Relaxed structures from a DFT study of Ca on Ga's site next to Si on Ga's site in GaN (P63mc)

They can include metastable forms and reference structures, such as a clean host or a free molecule. Learned potentials proposed many of the starting structures, and made any amorphous part.

A periodic cell (CaGa148N150Si, charge +1, net moment 1 μB), relaxed in HSE06:
300
Lattice="15.9242 0 0 -7.9621 13.7908 0 0 0 15.534" pbc="T T T"
Ga 0.002 1.829 0.004
Ga 3.19 1.845 0.006
Ga 6.337 1.845 0.006
Ga 9.435 1.867 0.037
Ga 1.58 4.617 0.005
Ga 7.97 4.605 -0.001
Ga 11.172 4.669 0.01
Ga 6.373 7.349 -0.001
Ga -3.186 7.351 0.002
Ga 0.028 7.353 0.013
Ga 3.199 7.353 0
Ga 9.547 7.371 0.004
Ga -1.595 10.111 0.002
Ga 1.581 10.074 0.004
Ga 4.788 10.099 -0.001
Ga 7.973 10.097 0.003
Ga 3.154 12.738 0.033
Ga 6.414 12.842 0
Ga -3.191 12.871 -0.001
Ga -0.02 12.858 0.003
N -1.591 4.613 1.779
N 1.59 4.601 1.948
N 4.777 4.596 1.949
N 7.968 4.594 1.949
N -3.183 7.355 1.947
N -4.776 10.113 1.949
N -6.371 12.876 1.947
N -0.003 1.844 1.95
N 3.186 1.842 1.955
N 6.367 1.839 1.954
N 9.549 1.838 1.962
N 11.151 4.604 1.952
N 0.008 7.357 1.955
N 3.189 7.354 1.951
N 6.372 7.352 1.95
N 9.555 7.356 1.954
N -1.591 10.113 1.952
N 1.592 10.108 1.953
N 4.779 10.111 1.951
N 7.965 10.109 1.955
N -3.185 12.873 1.951
N -0.001 12.87 1.953
N 3.183 12.864 1.96
N 6.373 12.865 1.955
N 12.731 1.833 2.102
Ga 1.592 0.921 2.589
Ga 4.773 0.918 2.594
Ga 7.952 0.914 2.603
Ga 11.147 0.916 2.633
Ga 14.325 0.916 2.609
Ga 0 3.677 2.559
Ga 3.187 3.677 2.589
Ga 6.37 3.679 2.589
Ga 9.559 3.683 2.599
Ga 12.737 3.668 2.584
Ga -1.59 6.446 2.567
Ga 1.601 6.439 2.594
Ga 4.781 6.435 2.59
Ga 7.964 6.436 2.59
Ga 11.144 6.443 2.596
Ga -3.186 9.199 2.589
Ga -0.001 9.197 2.596
Ga 3.189 9.192 2.591
Ga 6.373 9.191 2.59
Ga 9.556 9.195 2.593
Ga 1.585 11.945 2.602
Ga 4.788 11.948 2.599
Ga 7.965 11.949 2.592
Ga -4.78 11.954 2.585
Ga -1.598 11.952 2.591
N 1.592 0.923 4.54
N 4.775 0.919 4.543
N 7.958 0.919 4.549
N -0.013 3.686 4.512
N 3.182 3.679 4.538
N 6.37 3.678 4.539
N 9.559 3.677 4.547
N 12.75 3.7 4.538
N -1.591 6.427 4.514
N 1.594 6.436 4.539
N 4.778 6.435 4.541
N 7.964 6.435 4.541
N 11.146 6.439 4.542
N -3.184 9.193 4.538
N -0.002 9.192 4.543
N 3.185 9.192 4.541
N 6.37 9.192 4.541
N 9.556 9.193 4.543
N 1.59 11.948 4.548
N 7.964 11.949 4.544
N -4.778 11.952 4.538
N -1.595 11.951 4.541
N 4.777 11.952 4.549
N 11.13 0.91 4.577
N 14.344 0.911 4.564
Ga 0 1.841 5.176
Ga 3.183 1.84 5.177
Ga 6.364 1.841 5.179
Ga 9.548 1.838 5.195
Ga 12.743 1.841 5.157
Ga -1.591 4.601 5.187
Ga 1.588 4.597 5.167
Ga 4.776 4.597 5.177
Ga 7.962 4.598 5.178
Ga 11.152 4.602 5.181
Ga -3.183 7.355 5.17
Ga 0 7.353 5.17
Ga 3.187 7.354 5.179
Ga 6.37 7.354 5.177
Ga 9.553 7.357 5.18
Ga -4.777 10.114 5.177
Ga -1.594 10.113 5.179
Ga 1.592 10.108 5.18
Ga 4.779 10.11 5.177
Ga 7.963 10.112 5.177
Ga -6.37 12.872 5.176
Ga -3.188 12.871 5.177
Ga -0.004 12.869 5.181
Ga 3.182 12.864 5.194
Ga 6.374 12.869 5.188
N -0.001 1.843 7.131
N 3.183 1.841 7.129
N 6.366 1.84 7.13
N 9.551 1.84 7.146
N 12.738 1.842 7.125
N -1.592 4.599 7.135
N 1.591 4.597 7.12
N 4.776 4.596 7.129
N 7.96 4.597 7.129
N 11.149 4.598 7.134
N -3.183 7.355 7.122
N -0.001 7.353 7.122
N 3.184 7.352 7.131
N 6.37 7.353 7.129
N 9.556 7.354 7.132
N -4.776 10.113 7.13
N -1.594 10.112 7.131
N 1.591 10.109 7.131
N 4.777 10.108 7.128
N 7.962 10.112 7.129
N -6.369 12.872 7.128
N -3.187 12.871 7.129
N -0.004 12.869 7.13
N 3.183 12.868 7.145
N 6.37 12.872 7.141
Ga 1.591 0.919 7.763
Ga 4.773 0.919 7.763
Ga 7.954 0.917 7.762
Ga 11.152 0.922 7.768
Ga 14.328 0.924 7.766
Ga 0.004 3.679 7.761
Ga 3.183 3.679 7.763
Ga 6.368 3.678 7.765
Ga 9.552 3.683 7.763
Ga 12.738 3.673 7.766
Ga -1.593 6.441 7.762
Ga 1.591 6.434 7.762
Ga 4.778 6.434 7.765
Ga 7.962 6.436 7.765
Ga 11.149 6.438 7.764
Ga -3.186 9.193 7.765
Ga -0.002 9.19 7.763
Ga 3.185 9.191 7.764
Ga 6.371 9.192 7.764
Ga 9.555 9.194 7.764
Ga 1.586 11.947 7.762
Ga 4.78 11.945 7.762
Ga -4.779 11.952 7.765
Ga -1.597 11.951 7.765
Ga 7.965 11.95 7.764
N 1.59 0.92 9.717
N 4.772 0.919 9.716
N 7.952 0.915 9.714
N 11.151 0.921 9.738
N 14.326 0.925 9.735
N 0.004 3.681 9.711
N 3.181 3.68 9.719
N 6.369 3.679 9.719
N 9.553 3.685 9.716
N 12.739 3.673 9.73
N -1.593 6.442 9.713
N 1.59 6.434 9.72
N 4.777 6.434 9.719
N 7.963 6.435 9.719
N 11.151 6.438 9.721
N -3.186 9.191 9.721
N -0.003 9.189 9.718
N 3.184 9.191 9.718
N 6.371 9.191 9.717
N 9.556 9.194 9.717
N -1.597 11.95 9.718
N 1.583 11.944 9.714
N 4.779 11.942 9.711
N 7.966 11.95 9.715
N -4.78 11.952 9.719
Ga 0.006 1.846 10.348
Ga 6.361 1.84 10.348
Ga 9.537 1.846 10.324
Ga -1.585 4.603 10.325
Ga 11.145 4.602 10.349
Ga 9.554 7.357 10.349
Ga 1.59 10.105 10.348
Ga -0.006 12.868 10.348
Ga 3.183 12.851 10.323
Ga 6.371 12.862 10.34
Ga 3.182 1.839 10.35
Ga 12.742 1.844 10.381
Ga 1.592 4.597 10.357
Ga 4.775 4.597 10.353
Ga 7.959 4.6 10.354
Ga -3.182 7.356 10.357
Ga -0.001 7.354 10.354
Ga 3.186 7.353 10.35
Ga 6.37 7.354 10.352
Ga -4.779 10.114 10.353
Ga -1.594 10.112 10.351
Ga 4.779 10.106 10.352
Ga 7.963 10.111 10.35
Ga -6.371 12.872 10.354
Ga -3.189 12.871 10.352
N 3.184 1.842 12.304
N 6.359 1.841 12.303
N 9.522 1.848 12.279
N 0.01 1.863 12.302
N -1.577 4.613 12.27
N 1.584 4.596 12.323
N 4.774 4.596 12.309
N 7.964 4.596 12.312
N 11.146 4.605 12.308
N -3.173 7.349 12.324
N -0.002 7.35 12.317
N 3.186 7.352 12.305
N 6.371 7.352 12.306
N 9.554 7.357 12.302
N -4.775 10.112 12.308
N -1.593 10.112 12.306
N 1.589 10.1 12.303
N 4.778 10.106 12.307
N 7.963 10.108 12.302
N 3.178 12.837 12.277
N -6.373 12.877 12.31
N -3.188 12.872 12.306
N -0.004 12.868 12.305
N 6.369 12.851 12.285
N 12.729 1.85 12.401
Ga 11.092 0.885 12.817
Ga 1.595 0.926 12.945
Ga 4.769 0.919 12.938
Ga 7.94 0.916 12.927
Ga 14.384 0.884 12.937
Ga -0.017 3.692 12.937
Ga 3.183 3.676 12.942
Ga 6.367 3.678 12.94
Ga 9.558 3.68 12.934
Ga 12.763 3.751 12.934
Ga -1.583 6.428 12.94
Ga 1.599 6.439 12.942
Ga 4.78 6.435 12.94
Ga 7.963 6.438 12.94
Ga 11.141 6.449 12.941
Ga -3.184 9.196 12.941
Ga -0.005 9.191 12.938
Ga 3.187 9.189 12.94
Ga 6.374 9.19 12.94
Ga 9.554 9.195 12.941
Ga -1.6 11.95 12.939
Ga 1.579 11.933 12.928
Ga 4.782 11.943 12.933
Ga 7.965 11.943 12.943
Ga -4.781 11.953 12.942
N 10.79 0.706 14.767
N 14.509 0.808 14.831
N 1.613 0.946 14.898
N 4.77 0.92 14.893
N 7.916 0.907 14.886
N 3.16 3.685 14.899
N 6.374 3.679 14.898
N 9.603 3.674 14.899
N -0.14 3.772 14.944
N 12.879 3.99 14.878
N -1.55 6.345 14.949
N 1.602 6.441 14.895
N 4.782 6.433 14.893
N 7.969 6.434 14.894
N 11.136 6.477 14.892
N -3.173 9.178 14.896
N -0.014 9.173 14.894
N 3.187 9.19 14.896
N 6.375 9.186 14.895
N 9.562 9.192 14.893
N -1.602 11.945 14.894
N 1.554 11.908 14.887
N 4.781 11.95 14.894
N 7.988 11.912 14.893
N -4.776 11.951 14.895
Ca 12.647 1.818 15.402
Ga 4.771 4.6 15.532
Si -1.589 4.659 15.517
Ga -4.775 10.111 15.53
Ga -6.372 12.878 15.526

A periodic cell (CaGa148N150Si), relaxed in HSE06:
300
Lattice="15.9242 0 0 -7.9621 13.7908 0 0 0 15.534" pbc="T T T"
Ga 0.02 1.838 -0.001
Ga 9.556 1.845 0.001
Ga 4.796 4.599 0.002
Ga 7.945 4.599 0.003
Ga 11.101 4.551 -0.001
Ga 6.375 7.356 -0.001
Ga -4.792 10.133 0.004
Ga 1.61 10.136 0.002
Ga 4.783 10.101 0
Ga 3.196 12.845 0.014
Ga -6.371 12.86 0.006
Ga -0.001 12.871 0.001
Ga 6.344 12.875 0.005
N 12.723 1.829 1.777
N -0.006 1.837 1.949
N 3.179 1.839 1.948
N 6.369 1.839 1.95
N 9.554 1.838 1.947
N 11.142 4.59 1.949
N 9.557 7.353 1.949
N -1.593 10.116 1.95
N 6.363 12.872 1.949
N 1.598 4.597 1.953
N 4.783 4.598 1.956
N 7.96 4.597 1.955
N -3.186 7.362 1.953
N 0.002 7.363 1.952
N 3.187 7.356 1.952
N 6.372 7.355 1.952
N -4.783 10.118 1.957
N 1.598 10.119 1.955
N 4.78 10.111 1.952
N 7.96 10.115 1.95
N -6.374 12.868 1.957
N -3.188 12.872 1.952
N 0 12.871 1.953
N 3.186 12.864 1.957
N -1.592 4.597 2.158
Ga 1.59 0.918 2.588
Ga 4.773 0.921 2.584
Ga 7.956 0.917 2.587
Ga 11.138 0.912 2.565
Ga 14.329 0.923 2.556
Ga 0.005 3.684 2.619
Ga 3.185 3.68 2.588
Ga 6.368 3.677 2.592
Ga 9.549 3.68 2.593
Ga 12.739 3.684 2.594
Ga -1.591 6.443 2.619
Ga 1.588 6.435 2.584
Ga 4.778 6.436 2.587
Ga 7.964 6.436 2.588
Ga 11.154 6.437 2.584
Ga -3.187 9.197 2.589
Ga 0 9.196 2.587
Ga 3.185 9.191 2.589
Ga 6.371 9.191 2.59
Ga 9.554 9.193 2.586
Ga 1.587 11.949 2.595
Ga 4.777 11.943 2.594
Ga -4.779 11.953 2.593
Ga -1.596 11.951 2.586
Ga 7.962 11.951 2.589
N 1.589 0.917 4.541
N 4.776 0.92 4.538
N 7.962 0.919 4.539
N 11.153 0.921 4.514
N 14.316 0.927 4.512
N 3.188 3.677 4.543
N 6.37 3.676 4.543
N 9.549 3.677 4.541
N 12.717 3.653 4.548
N 1.591 6.436 4.544
N 4.779 6.436 4.541
N 7.962 6.435 4.541
N 11.148 6.432 4.541
N -3.189 9.199 4.543
N 0.002 9.2 4.543
N 3.186 9.195 4.541
N 6.369 9.194 4.542
N 9.552 9.194 4.54
N 4.776 11.95 4.54
N -4.779 11.954 4.544
N -1.594 11.955 4.54
N 1.591 11.955 4.544
N 7.958 11.953 4.539
N 0.019 3.667 4.573
N -1.594 6.458 4.576
Ga -1.594 4.596 5.145
Ga -0.003 1.836 5.179
Ga 3.183 1.839 5.175
Ga 6.368 1.838 5.177
Ga 9.554 1.838 5.169
Ga 12.734 1.834 5.19
Ga 1.598 4.597 5.188
Ga 4.778 4.597 5.176
Ga 7.959 4.598 5.179
Ga 11.142 4.594 5.181
Ga -3.188 7.361 5.188
Ga 0.002 7.361 5.187
Ga 3.184 7.354 5.174
Ga 6.37 7.355 5.177
Ga 9.555 7.354 5.175
Ga -4.78 10.115 5.176
Ga -1.594 10.115 5.175
Ga 1.593 10.114 5.177
Ga 4.777 10.111 5.179
Ga 7.961 10.113 5.177
Ga -6.372 12.871 5.177
Ga -3.186 12.873 5.177
Ga -0.003 12.872 5.178
Ga 3.184 12.872 5.17
Ga 6.366 12.875 5.167
N -0.005 1.834 7.132
N 3.183 1.837 7.128
N 6.369 1.838 7.13
N 9.554 1.837 7.122
N 12.736 1.835 7.137
N -1.597 4.595 7.117
N 1.593 4.597 7.14
N 4.778 4.597 7.129
N 7.962 4.596 7.131
N 11.144 4.595 7.133
N -3.189 7.357 7.141
N 0.001 7.358 7.14
N 3.188 7.357 7.126
N 6.37 7.356 7.13
N 9.552 7.356 7.127
N -4.781 10.115 7.129
N -1.594 10.116 7.127
N 1.594 10.116 7.129
N 4.778 10.115 7.131
N 7.961 10.114 7.13
N -6.373 12.871 7.13
N -3.186 12.873 7.13
N -0.001 12.873 7.131
N 3.184 12.873 7.123
N 6.367 12.872 7.12
Ga 1.591 0.919 7.764
Ga 4.775 0.92 7.766
Ga 7.961 0.92 7.766
Ga 11.141 0.916 7.764
Ga 14.331 0.914 7.763
Ga -0.009 3.68 7.765
Ga 3.186 3.676 7.765
Ga 6.368 3.677 7.765
Ga 9.553 3.675 7.766
Ga 12.743 3.683 7.765
Ga -1.594 6.429 7.765
Ga 1.596 6.439 7.763
Ga 4.777 6.436 7.764
Ga 7.962 6.436 7.765
Ga 11.142 6.436 7.765
Ga -3.186 9.198 7.764
Ga -0.002 9.198 7.764
Ga 3.184 9.194 7.765
Ga 6.37 9.193 7.766
Ga 9.553 9.194 7.765
Ga -4.779 11.953 7.764
Ga -1.595 11.953 7.766
Ga 1.592 11.953 7.764
Ga 4.777 11.954 7.763
Ga 7.959 11.953 7.764
N 1.591 0.919 9.716
N 4.775 0.92 9.72
N 7.963 0.921 9.722
N 11.139 0.915 9.714
N 14.329 0.912 9.711
N -0.009 3.679 9.729
N 3.189 3.674 9.714
N 6.369 3.676 9.717
N 9.552 3.672 9.721
N 12.741 3.68 9.725
N -1.593 6.43 9.726
N 1.598 6.44 9.709
N 4.778 6.436 9.717
N 7.962 6.435 9.718
N 11.14 6.433 9.715
N -3.187 9.201 9.713
N -0.001 9.202 9.713
N 3.185 9.195 9.717
N 6.37 9.194 9.719
N 9.552 9.194 9.719
N -4.78 11.954 9.716
N -1.594 11.954 9.719
N 1.593 11.955 9.718
N 4.776 11.954 9.721
N 7.957 11.953 9.72
Ga -0.005 1.832 10.347
Ga 12.736 1.832 10.326
Ga 1.598 4.602 10.34
Ga -3.192 7.361 10.34
Ga 0.007 7.36 10.339
Ga 3.182 1.84 10.356
Ga 6.367 1.839 10.355
Ga 9.554 1.836 10.36
Ga -1.596 4.598 10.392
Ga 4.777 4.597 10.353
Ga 7.96 4.597 10.352
Ga 11.143 4.598 10.351
Ga 3.186 7.355 10.355
Ga 6.369 7.354 10.354
Ga 9.554 7.355 10.357
Ga -4.779 10.115 10.353
Ga -1.594 10.114 10.355
Ga 1.592 10.114 10.352
Ga 4.777 10.112 10.352
Ga 7.962 10.113 10.355
Ga -6.372 12.872 10.353
Ga -3.188 12.872 10.354
Ga -0.002 12.871 10.353
Ga 3.183 12.871 10.356
Ga 6.368 12.872 10.36
N -0.015 1.813 12.298
N 3.178 1.838 12.311
N 6.37 1.837 12.309
N 9.563 1.831 12.324
N 12.73 1.814 12.268
N 1.611 4.607 12.28
N 4.782 4.598 12.303
N 7.959 4.596 12.303
N 11.137 4.593 12.305
N -3.207 7.372 12.279
N 0.021 7.372 12.278
N 3.191 7.358 12.307
N 6.372 7.355 12.307
N 9.555 7.354 12.312
N -4.784 10.119 12.303
N -1.593 10.115 12.307
N 1.599 10.121 12.304
N 4.779 10.113 12.306
N 7.96 10.116 12.31
N -6.374 12.868 12.304
N -3.188 12.872 12.307
N -0.001 12.871 12.307
N 3.185 12.874 12.317
N 6.364 12.878 12.323
N -1.607 4.593 12.381
Ga 1.586 0.914 12.946
Ga 4.773 0.92 12.944
Ga 7.959 0.915 12.944
Ga 11.158 0.915 12.941
Ga 14.309 0.93 12.935
Ga 12.697 3.628 12.93
Ga 0.047 3.657 12.93
Ga 3.189 3.682 12.945
Ga 6.368 3.678 12.942
Ga 9.544 3.679 12.943
Ga 1.592 6.438 12.939
Ga 4.779 6.435 12.944
Ga 7.963 6.435 12.943
Ga 11.154 6.434 12.94
Ga -1.592 6.502 12.926
Ga -3.192 9.201 12.944
Ga 0.005 9.201 12.945
Ga 3.185 9.194 12.943
Ga 6.37 9.192 12.941
Ga 9.555 9.195 12.943
Ga 4.775 11.944 12.943
Ga -4.781 11.953 12.942
Ga -1.596 11.952 12.943
Ga 1.59 11.952 12.942
Ga 7.961 11.954 12.943
N 0.22 3.558 14.813
N -1.589 6.718 14.806
N 1.585 0.879 14.898
N 4.778 0.919 14.897
N 7.98 0.917 14.898
N 11.24 0.919 14.95
N 14.177 0.995 14.943
N 12.509 3.387 14.863
N 3.239 3.675 14.894
N 6.375 3.674 14.894
N 9.509 3.668 14.893
N 1.594 6.44 14.895
N 4.785 6.439 14.898
N 7.966 6.435 14.897
N 11.169 6.403 14.899
N 3.191 9.198 14.897
N 6.373 9.193 14.894
N 9.549 9.194 14.898
N -3.215 9.251 14.894
N 0.031 9.258 14.894
N 4.777 11.941 14.896
N -4.785 11.96 14.895
N -1.593 11.965 14.896
N 1.605 11.977 14.896
N 7.94 11.971 14.9
Ga 3.177 1.839 15.524
Ga 6.372 1.839 15.53
Si 12.677 1.804 15.511
Ca -1.611 4.609 15.453
Ga 1.639 4.583 15.524
Ga 9.566 7.346 15.53
Ga -3.183 7.415 15.525
Ga 0.01 7.415 15.522
Ga 3.185 7.354 15.53
Ga -1.593 10.122 15.525
Ga 7.956 10.116 15.532
Ga -3.189 12.873 15.531

A periodic cell (CaGa148N150Si, charge +1, net moment 1 μB), relaxed in DD-r2SCAN (18.4% exact exchange):
300
Lattice="15.8551 0 0 -7.9275 13.7309 0 0 0 15.4707" pbc="T T T"
Ga 0.002 1.823 0.005
Ga 3.176 1.838 0.007
Ga 6.309 1.837 0.006
Ga 9.389 1.861 0.039
Ga 1.574 4.597 0.006
Ga 4.752 4.581 -0.001
Ga 7.936 4.586 0
Ga 11.124 4.65 0.011
Ga -3.172 7.321 0.003
Ga 0.028 7.323 0.014
Ga 3.185 7.322 0.001
Ga 6.346 7.318 0
Ga 9.506 7.341 0.005
Ga 1.574 10.031 0.005
Ga -1.588 10.068 0.003
Ga 4.768 10.056 0.001
Ga 7.939 10.055 0.004
Ga 3.141 12.679 0.035
Ga -3.178 12.817 0
Ga -0.02 12.803 0.004
Ga 6.387 12.787 0.002
N -1.583 4.595 1.775
N -0.002 1.837 1.944
N 3.173 1.835 1.948
N 6.34 1.832 1.947
N 1.584 4.582 1.941
N 4.757 4.578 1.942
N 7.935 4.575 1.942
N 11.104 4.585 1.945
N -3.168 7.324 1.94
N 0.008 7.327 1.948
N 3.176 7.324 1.944
N 6.345 7.321 1.943
N 9.514 7.326 1.947
N -4.754 10.07 1.942
N -1.583 10.07 1.945
N 1.585 10.066 1.945
N 4.759 10.069 1.944
N 7.931 10.066 1.948
N -6.343 12.821 1.94
N -3.171 12.818 1.943
N 0 12.816 1.945
N 6.346 12.81 1.948
N 9.509 1.831 1.955
N 3.17 12.809 1.953
N 12.676 1.826 2.095
Ga 1.585 0.918 2.58
Ga 4.753 0.916 2.584
Ga 7.918 0.911 2.594
Ga 11.1 0.913 2.624
Ga 14.263 0.913 2.598
Ga 0 3.663 2.552
Ga 3.173 3.663 2.58
Ga 6.343 3.664 2.579
Ga 9.519 3.668 2.59
Ga 12.683 3.654 2.575
Ga -1.582 6.419 2.559
Ga 1.595 6.412 2.585
Ga 4.761 6.408 2.581
Ga 7.93 6.409 2.581
Ga 11.097 6.416 2.587
Ga -3.171 9.16 2.579
Ga -0.001 9.158 2.587
Ga 3.176 9.153 2.582
Ga 6.346 9.152 2.58
Ga 9.515 9.157 2.583
Ga -4.759 11.903 2.576
Ga -1.59 11.901 2.582
Ga 1.578 11.894 2.593
Ga 4.768 11.897 2.59
Ga 7.931 11.899 2.582
N 1.586 0.92 4.522
N 4.755 0.917 4.525
N 7.924 0.916 4.531
N 14.282 0.908 4.546
N -0.012 3.671 4.495
N 3.169 3.664 4.521
N 6.343 3.664 4.522
N 9.518 3.662 4.529
N 12.695 3.685 4.521
N -1.583 6.4 4.497
N 1.588 6.41 4.522
N 4.758 6.408 4.523
N 7.93 6.408 4.523
N 11.099 6.412 4.524
N -3.17 9.154 4.52
N -0.002 9.154 4.525
N 3.171 9.153 4.523
N 6.343 9.153 4.523
N 9.515 9.154 4.525
N -4.757 11.901 4.52
N -1.587 11.9 4.523
N 1.583 11.897 4.53
N 4.757 11.901 4.532
N 7.93 11.899 4.526
N 11.082 0.907 4.559
Ga 12.688 1.835 5.138
Ga 1.582 4.578 5.148
Ga 0.001 1.834 5.156
Ga 3.17 1.833 5.157
Ga 6.337 1.834 5.159
Ga 9.507 1.832 5.175
Ga -1.584 4.583 5.168
Ga 4.756 4.578 5.158
Ga 7.928 4.579 5.158
Ga 11.104 4.583 5.161
Ga -3.169 7.324 5.15
Ga 0.001 7.322 5.15
Ga 3.174 7.323 5.159
Ga 6.343 7.323 5.158
Ga 9.513 7.326 5.16
Ga -4.756 10.072 5.157
Ga -1.587 10.07 5.159
Ga 1.586 10.065 5.16
Ga 4.759 10.067 5.157
Ga 7.929 10.069 5.157
Ga -6.342 12.818 5.156
Ga -3.174 12.816 5.158
Ga -0.004 12.814 5.161
Ga 3.169 12.81 5.175
Ga 6.347 12.814 5.168
N 0 1.836 7.103
N 3.169 1.834 7.101
N 6.338 1.833 7.102
N 9.51 1.833 7.118
N 12.683 1.835 7.097
N -1.585 4.58 7.108
N 1.584 4.578 7.092
N 4.755 4.577 7.101
N 7.926 4.579 7.101
N 11.101 4.579 7.106
N -3.169 7.324 7.094
N -0.001 7.322 7.094
N 3.17 7.322 7.103
N 6.343 7.322 7.101
N 9.515 7.323 7.103
N -4.755 10.07 7.101
N -1.586 10.069 7.103
N 1.585 10.066 7.102
N 4.757 10.065 7.1
N 7.928 10.069 7.101
N -6.341 12.818 7.1
N -3.173 12.816 7.101
N -0.003 12.814 7.102
N 3.169 12.814 7.117
N 6.343 12.817 7.113
Ga 1.585 0.916 7.732
Ga 4.753 0.916 7.733
Ga 7.92 0.914 7.732
Ga 11.104 0.919 7.738
Ga 14.266 0.921 7.736
Ga 0.005 3.664 7.731
Ga 3.169 3.664 7.733
Ga 6.341 3.664 7.735
Ga 9.511 3.669 7.733
Ga 12.683 3.658 7.737
Ga -1.585 6.414 7.732
Ga 1.585 6.407 7.732
Ga 4.757 6.408 7.735
Ga 7.928 6.409 7.734
Ga 11.101 6.411 7.734
Ga -3.172 9.154 7.735
Ga -0.002 9.152 7.733
Ga 3.172 9.152 7.734
Ga 6.344 9.153 7.734
Ga 9.514 9.155 7.733
Ga -4.758 11.901 7.735
Ga -1.59 11.9 7.734
Ga 1.579 11.896 7.732
Ga 4.76 11.894 7.731
Ga 7.931 11.899 7.734
N 1.584 0.917 9.678
N 4.752 0.916 9.677
N 7.917 0.912 9.675
N 11.103 0.918 9.701
N 14.264 0.922 9.696
N 0.005 3.666 9.672
N 3.168 3.665 9.681
N 6.341 3.664 9.681
N 9.512 3.671 9.677
N 12.684 3.658 9.692
N -1.586 6.415 9.675
N 1.584 6.407 9.682
N 4.757 6.407 9.68
N 7.928 6.408 9.68
N 11.103 6.412 9.682
N -3.172 9.152 9.682
N -0.003 9.15 9.679
N 3.171 9.152 9.679
N 6.343 9.152 9.678
N 9.515 9.155 9.678
N -4.759 11.901 9.681
N -1.59 11.899 9.679
N 1.576 11.893 9.675
N 4.759 11.891 9.672
N 7.932 11.899 9.676
Ga 0.006 1.839 10.307
Ga 3.168 1.833 10.309
Ga 6.333 1.833 10.307
Ga 9.495 1.839 10.282
Ga 12.687 1.837 10.34
Ga -1.578 4.585 10.285
Ga 1.585 4.578 10.317
Ga 4.755 4.578 10.312
Ga 7.925 4.581 10.313
Ga 11.097 4.583 10.309
Ga -3.168 7.325 10.317
Ga 0 7.323 10.313
Ga 3.173 7.322 10.309
Ga 6.343 7.323 10.311
Ga 9.513 7.327 10.308
Ga -4.758 10.071 10.312
Ga -1.587 10.069 10.31
Ga 1.584 10.062 10.307
Ga 4.759 10.063 10.311
Ga 7.929 10.069 10.309
Ga -6.343 12.818 10.313
Ga -3.175 12.817 10.311
Ga -0.006 12.813 10.307
Ga 3.17 12.795 10.282
Ga 6.344 12.807 10.299
N 9.481 1.841 12.229
N -1.569 4.594 12.221
N 3.164 12.782 12.228
N 6.341 12.797 12.236
N 3.17 1.836 12.254
N 6.331 1.834 12.253
N 0.01 1.856 12.252
N 1.578 4.578 12.273
N 4.754 4.577 12.26
N 7.93 4.577 12.263
N 11.097 4.586 12.259
N -3.159 7.318 12.274
N -0.001 7.32 12.267
N 3.173 7.321 12.256
N 6.344 7.321 12.257
N 9.513 7.327 12.253
N -4.754 10.07 12.259
N -1.585 10.069 12.257
N 1.582 10.057 12.254
N 4.757 10.063 12.258
N 7.929 10.065 12.253
N -6.346 12.823 12.261
N -3.174 12.817 12.257
N -0.004 12.814 12.256
N 12.674 1.843 12.353
Ga 11.043 0.882 12.76
Ga 1.588 0.923 12.894
Ga 4.749 0.916 12.887
Ga 7.904 0.913 12.876
Ga 14.322 0.881 12.886
Ga -0.016 3.677 12.886
Ga 3.169 3.661 12.891
Ga 6.34 3.663 12.889
Ga 9.516 3.665 12.882
Ga 12.708 3.736 12.882
Ga -1.575 6.402 12.889
Ga 1.593 6.412 12.89
Ga 4.76 6.408 12.888
Ga 7.929 6.411 12.888
Ga 11.092 6.422 12.89
Ga 3.173 9.15 12.889
Ga -3.17 9.158 12.89
Ga -0.004 9.152 12.887
Ga 6.347 9.151 12.889
Ga 9.513 9.156 12.889
Ga -4.76 11.903 12.89
Ga -1.593 11.899 12.888
Ga 1.573 11.882 12.876
Ga 4.762 11.892 12.882
Ga 7.93 11.892 12.891
N 10.737 0.699 14.705
N 14.448 0.805 14.771
N 1.607 0.943 14.838
N 4.749 0.917 14.833
N 7.881 0.905 14.827
N 3.147 3.67 14.839
N 6.348 3.664 14.838
N 9.563 3.659 14.839
N 12.822 3.976 14.817
N 1.596 6.414 14.836
N 4.762 6.406 14.833
N 7.935 6.407 14.834
N 11.088 6.45 14.832
N -3.159 9.14 14.836
N -0.014 9.134 14.834
N 6.348 9.147 14.835
N 3.173 9.151 14.836
N 9.521 9.154 14.833
N -4.755 11.901 14.835
N -1.595 11.894 14.834
N 1.547 11.857 14.827
N 4.761 11.899 14.834
N 7.954 11.862 14.833
N -0.137 3.756 14.883
N -1.543 6.321 14.889
Ca 12.584 1.809 15.335
Si -1.582 4.639 15.455
Ga -4.754 10.069 15.468
Ga -6.344 12.824 15.464
